Simulation summary

r2SCAN with HSE06 band edges gives the point defect Nb_Hf in SrCa3Hf4O12 (#6) (Wyckoff 2c, x = 0.49, y = 0.25, z = 0.96) (remark: further charges may be stable) a PL band width W(300 K) for hole capture by the 0 state of 0.72 eV.
DFT-r2SCAN predicts that a (100)-oriented surface of LaV2Al20 (#227) (terminated by 2 Al, with LaAl4 beneath) has a work function Φ of 4.0 eV.
r2SCAN+rVV10 with HSE06 band edges predicts that Zn on Mg's site in MgZnSe2 (Pmn21) (in the growth that favours it most) has an energy of defect formation with the Fermi level at the gap centre of -0.02 eV.
DFT-HSE06 predicts that the point defect V_Ge in SrGeTeO6 (#149) (remark: further charges may be stable) has a (+/0) defect level above the top of the valence band of 1.80 eV, a (+/0) defect level below the bottom of the conduction band of 3.33 eV, a (0/2-) defect level above the top of the valence band of 2.96 eV, a (0/2-) defect level below the bottom of the conduction band of 2.17 eV, a (2-/4-) defect level above the top of the valence band of 4.03 eV and a (2-/4-) defect level below the bottom of the conduction band of 1.10 eV.
r2SCAN+rVV10 predicts that a (102)-oriented surface of MgCdTe2 (#122) (MgCdTe2-terminated, with MgCdTe2 beneath, from the bulk band edges) has an E_vac − E_CBM of 3.8 eV.
DFT-r2SCAN gives a (001)-oriented surface of Y4ScRh5 (#123) (Rh-terminated, with Sc beneath) a work function Φ of 4.0 eV.
DFT-r2SCAN gives the (210) surface of PdSbSe (P213) (ending in 2 Sb over 2 Pd) a surface energy σ of 0.7 J m-2.
DFT-r2SCAN gives the (110) surface of NiRhBO5 (Cc) (ending in O over B, O and NiO and, on the other side, ending in Ni over O) an average surface energy of 0.52 J m-2 and an average isotropic surface stress (positive = tensile) of -1.1 N/m.
r2SCAN+rVV10 with HSE06 band edges gives the point defect F_S in CuSbS3 (#148) (at the allowed chemical potentials that minimize its formation energy) (remark: further charges may be stable) a formation energy in the +1 charge state with the Fermi level at the valence band maximum of 0.28 eV.
DFT-HSE06 gives the point defect Al_Si in Be2Si2AsP3 (#5) a (0/-) defect level above the top of the valence band of 0.06 eV and a (0/-) defect level below the bottom of the conduction band of 1.62 eV.
DFT-r2SCAN predicts that Zn_Ga–F_O in beta-gallium(III) oxide has a lowest energy found at a separation of 3.3 Å relative to the nearest-neighbor pair (charge state 0) of 0.52 eV, a lowest energy found at a separation of 3.55 Å relative to the nearest-neighbor pair (charge state 0) of 0.53 eV, a lowest energy found at a separation of 4.29 Å relative to the nearest-neighbor pair (charge state 0) of 0.46 eV and a lowest energy found at a separation of 4.49 Å relative to the nearest-neighbor pair (charge state 0) of 0.54 eV.
r2SCAN+rVV10 predicts that TiTeS (P3m1) has an exfoliation energy normalised by in-plane area of 20.6 meV/Å², an exfoliation energy per atom of 77 meV per atom, a monolayer DOS at EF of 0.31 per eV per atom, a vacuum level difference between the two sides of the monolayer of 0.33 eV and a layer thickness between outermost atomic planes of 3.07 Å.
DFT-r2SCAN gives the (101) surface of CuPN2 (I-42d) (ending in half a plane of Cu over N) an average surface energy of 1.82 J m-2 and an average isotropic surface stress (positive = tensile) of 1.7 N/m.
DFT-r2SCAN predicts that a substitutionally disordered alloy of InTa0.35Nb0.65O4 (#13) has a volume per atom of 12 Å^3/atom.
r2SCAN+rVV10 gives MnTiS4 (#10) an exfoliation energy normalised by in-plane area of 18.7 meV/Å², an exfoliation energy per atom of 61 meV per atom, an exfoliation energy E_exf referenced to a more stable stacking sequence of 20.5 meV/Å² and an ionisation energy I of the free-standing layer of 5.93 eV.
DFT-r2SCAN predicts that an electron trapped by its own lattice distortion in NaLuS2 (sodium lutetium sulfide) (#166) (remark: no self-trapped carrier was found) has an EST of 0.00 eV.
r2SCAN+rVV10 with HSE06 band edges predicts that the point defect Pm_Sb in ScSbSe3 (#160) (at the allowed chemical potentials that minimize its formation energy) (remark: further charges may be stable) has an energy of defect formation with the Fermi level at the gap centre of 0.36 eV.
DFT-r2SCAN predicts that a (0001)-oriented surface of Sr4Nb2O9 (#176) (terminated by half a layer of Sr, with 3 O beneath, from the bulk band edges) has an E_vac − E_VBM of 3.9 eV.
DFT-r2SCAN gives a (110)-oriented surface of GdFe4Al8 (#139) (terminated by 2 Al, with 2 Al and GdFe2 beneath) a work function Φ of 4.5 eV.
r2SCAN+rVV10 with HSE06 band edges gives the point defect N_Te in Cd3TeS2 (#43) (remark: further charges may be stable) an unpaired electron count at charge 0 of 1 and an unpaired electron count at charge -1 of 0.00.
DFT-HSE06 gives a (110)-oriented surface of AgNb3O8 (#72) (O-terminated, with O and 2 O beneath, from the bulk band edges) an E_vac − E_CBM of 5.4 eV.
r2SCAN with HSE06 band edges predicts that the point defect Fe_Mg in MgZnO2 (#26) has a 0–0 transition energy for hole capture starting from charge state 0 of 3.30 eV, a relaxation energy E_rel (hole capture, initial charge 0) of 0.89 eV, an avg. phonon energy (h⁺ capture at q = 0) of 66 meV, a lower bound on the Huang–Rhys factor S for hole capture in charge state 0 of 13.5, a classical energy barrier for hole capture by multiphonon emission at charge 0 of 1.65 eV and a peak emission energy Eem for hole capture at charge 0 (if radiative) of 2.42 eV.
r2SCAN+U+rVV10 predicts that Co3TeO8 (R-3m) has a net magnetic moment of the monolayer of 1 μB per formula unit, a layer thickness between outermost atomic planes of 1.97 Å, a strain ε of the layer when freed from the bulk of 0.0 %, a bulk interlayer spacing of 4.42 Å and a minimum interlayer atom–atom distance of 2.96 Å.
DFT-HSE06 predicts that the point defect Mg_Si in Na2MgSi5O12 (#13) (Wyckoff 2f, x = 0.5, y = 0.85, z = 0.25) (remark: further charges may be stable) has a (-/2-) defect level above the top of the valence band of 1.56 eV and a (-/2-) defect level below the bottom of the conduction band of 5.44 eV.